formula	system	method	remark	ETS − E(site⁰) − E(H2, gas) [eV]
regular Si-N bond near the interface of Si2N2O on Si(001)	2.2 Å into the amorphous Si2N2O from interface 1, total charge 0, reaction: Si-N + H2 → Si-H + H-N	HISS	one path at one site in one model; the top is that of the reactants' approach, before the bond breaks; not checked against measurements	1.64